Simulation summary

With HSE06-D3(BJ)//r²SCAN+rVV10 with a CCSD(T) cluster correction, we obtain for the etch step (*Si)GeH3 → *SiH + GeH2(g) (GeH2 leaving; once the site has reacted with 2 H2) on (100)-oriented Si0.5Ge0.5 with a 2×1 surface whose dimer atoms each carry one H (1.22 nm² cell, at the germanium atom that initially has bonds of 1.53, 1.53 and 1.54 Å to hydrogen and 2.39 Å to silicon and loses the 1.53 and 2.39 Å bonds) (remark: r2SCAN+rVV10 missed its lab check on barriers; a lower path may exist; one random arrangement of the alloy; the products lie above the transition state; the saddle covers only part of the step) a reaction barrier height of 1.45 eV and an effective activation energy E_a,eff (largest rise from any state to any subsequent state, desorption included) of 1.99 eV.

With TASK, we obtain for an O vacancy near the interface of amorphous ZrO2 on amorphous Al2O3 (0.5 Å into the amorphous Al2O3 from interface 2, at a site bonded to 2 Al + 1 Zr) (remark: one site in one model; a nearby site is lower; a lower state of another sort isn't counted; a lower structure may be missing; the same calculation in HSE06 missed its lab check) a (+2/+1) charge transition level above the a-ZrO2 VBM of 2.78 eV.

Calculations on an O atom (neighbours Ga at 1.84 Å (which has 5 O), Zn at 1.93 Å (4 O), Zn at 1.96 Å (4 O); 2.49 Å from the defect) at interstitial H (charge 0; as H on metal; nearest metals Zn at 1.8 Å, Ga at 1.9 Å, Ga at 2.8 Å, Ga at 2.8 Å and Zn at 3.1 Å) in In-Ga-Zn oxide (amorphous, 1:3:2 metal atomic ratio) with DFT-r2SCAN (remark: a learned potential made the glass; this form is never the stable one in HSE06) yield an oxygen-17 isotropic hyperfine coupling (HFC) of -10.5 MHz, a ¹⁷O hyperfine coupling A_xx (smallest-magnitude principal value) of 10.7 MHz, an intermediate-magnitude ¹⁷O A-tensor principal component of 11.5 MHz and a largest-magnitude principal component of the oxygen-17 hyperfine interaction of -53.9 MHz.

Calculations on the reaction MoO2Cl2* + SiH3* → MoO2Cl* + SiH3Cl* on Si-terminated tetragonal MoSi2(112) with harmonic transition-state theory on optB88-vdW//rev-vdW-DF2 (remark: the same calculation in rev-vdW-DF2 missed its lab check on barriers; the surface itself rearranges; only an estimate, as no saddle converged) yield a lg(k_rev/s⁻¹) at 300 °C, site-normalised, unit coverages of -13.8.

Calculations on the gas-phase dissociative electron attachment e⁻ + InF3(NHMe2) → InF2(NHMe2) + F⁻ with B2GP-PLYP-D3(BJ)//ωB97X-D3(BJ) (remark: not checked against measurements) yield a thermochemical onset at 0 K of 1.46 eV.

With PBEsol on r²SCAN+rVV10 geometries, we obtain for a free-standing (112) film of 8 cation layers cut from tetragonal (P42/nmc) Hf0.5Zr0.5O2 (indexed on a 3.6 × 3.6 × 5.2 Å cell, Hf and Zr in alternate planes, with 1 × (O replaced by NH) on each face per 37 Å² cell) (remark: not checked against measurements; it may have no barrier to the lower form; rough, as the bare film leaves this phase; only metastable) a reaction energy relative to the bare film per O replaced by NH, with NH3 consumed and H2O released (negative if favorable) of 1.314 eV.

With harmonic transition-state theory on r²SCAN+rVV10//rev-vdW-DF2, we obtain for AlHF* → AlH* + F* on Al/Ir-terminated IrAl(110) (remark: the same calculation in rev-vdW-DF2 missed its lab check on barriers) a lg(k_rev/s⁻¹) at 300 °C, site-normalised, unit coverages of 11.1.

Calculations on the gas-phase reaction [Be(OEt)2]2 → 2 Be(OEt)2 with PBE0-D3(BJ) (remark: not checked against measurements) yield a dissociation enthalpy at 298 K of 239.6 kJ mol⁻¹ and a reaction entropy at 298 K and 1 bar of 224 J/(mol K).

Calculations on the gas-phase reaction BH2(NH2) → BH + NH3 with PBE0-D3(BJ) (remark: not checked against measurements; the saddle lies below the separated products) yield a Δ‡H at 298 K (one step) of 449.0 kJ mol⁻¹ and an entropy of activation at 298 K and 1 bar (one step) of 12 J/(mol K).

Calculations on gaseous SnMe2(OMe)⁻ (singlet, anion of: methoxodimethyltin) with ωB97X-D3(BJ) yield a Sn partial atomic charge (Hirshfeld) of 0.05 e, a Hirshfeld charge on each CH3 ligand of -0.31 e and a Hirshfeld charge of the OMe group of -0.43 e.

Calculations on a sodium-for-zinc substitution in IGZO (space group R3m) (modeled as ordered, q = -1 defects at 1E20/cm³, no phonon scattering by electrons or holes) with HSE06 (partly with r²SCAN force constants) + T-matrix and Boltzmann transport (remark: the same calculation in r2SCAN missed its lab check on dopants that give free carriers; the defect's scattering is probably a little low; the change in the bonds probably reaches beyond the atoms calculated; the real, disordered material conducts heat much less well) yield a phonon thermal conductivity normal to the c-axis at 300 K of 25.8 W/m-K and a phonon thermal conductivity parallel to the c-axis at T = 300 K of 18.6 W/m-K.

With RPBE at r²SCAN's lattice, we obtain for an oxygen self-interstitial neighboring a silicon-for-zirconium substitution in monoclinic zirconium(IV) oxide (space group P21/c) (charge 0, at a 3-fold site of O, C1 symmetry, local vibrational mode: the 2nd highest of 2, mainly a stretch of O-Si) (remark: its lab check passed, but had no case like this; the structure may be metastable in r2SCAN) a harmonic vibrational wavenumber of 871 cm⁻¹.